DFT results

revPBE run on calcium strontium hafnium oxide CaSrHf2O6 (#123) (remark: doubtful) finished: hole effective mass (harmonic mean over directions) = 1.276 m₀